{"formula": "tetragonal HfTi4MoSi4", "sg": "P4/m", "case": "uniaxial [110] strain of +2.4%", "xc": "MACE-MPA-0 (machine-learned potential)", "energy relative to the unstrained structure [meV atom⁻¹]": 6.182, "tension-positive uniaxial stress [GPa]": 5.296}
{"formula": "Mg2GaSbN4", "sg": "Pmn21", "xc": "PBEsol", "electron band mass [m_0]": 0.17}
{"formula": "tetragonal Ni3ZnAl2", "sg": "P4/mmm", "xc": "PBEsol", "formation enthalpy [eV per atom]": -0.54}
{"formula": "rhombohedral CaSn2Bi2", "sg": "R-3m", "xc": "HSE06", "calculated E_g [eV]": 0.00}